First-principles data

We ran transition-state theory on rev-vdW-DF2//r2SCAN+rVV10 (no better than guessing on published processes) on the initial uptake of dicarbonyl(methylcyclopentadienyl)(nitrosyl)molybdenum after the inhibitor (dimethylamino)trimethylsilane (100 Pa; a layer with a one-molecule gap in each cell wherever it stays) on bare W(110) vs. amorphous Si3N4 (4.3 nm⁻² NH2, 4.3 nm⁻² NH) (precursor supplied at 10 Pa) (remark: this method missed its lab check on sticking probabilities; first steps on ideal surfaces, not a film's selectivity; one patch of a glass that a learned potential made; the slab has a lower form; this approach missed its lab check on selectivity; uptake on W(110) may be too high) and found that its log10 of the uptake rate on W(110) over that on Si3N4 (150 °C) is 12.9, its log10 of the uptake rate on W(110) over that on Si3N4 (250 °C) is 11.5 and its log10 of the uptake rate on W(110) over that on Si3N4 (350 °C) is 10.5.